DFT results

formula  case  functional  remark  result
clean β-Si3N4(0001) slab  C atom (bonded to N and 3 C; C-N 1.48 Å, C-C 1.54 to 1.57 Å) of intact adsorbed W(NtBu)2(NMe2)2, coverage = 0.67/nm2  r2SCAN+rVV10  the surface is metastable, as it has a lower form; partly dissociated, with a bond stretched by over 18%  height above the adsorbate-free surface's top heavy atom 4.3 Å
bare (100) facet of CaO  top Ca atom (originally bonded to 5 O) carrying 1 tfac (the surface has 1 H on its O atoms; tfac = trifluoroacetylacetonate), 1.37 nm² slab cell  r2SCAN+rVV10  -  Bader charge of the Ca atom 1.56 e; total Bader charge of the ligands -0.95 e; outward displacement of the Ca atom 0.11 Å; length of the Ca atom's shortest bond to the surface 2.31 Å; number of the Ca atom's remaining bonds to the surface 5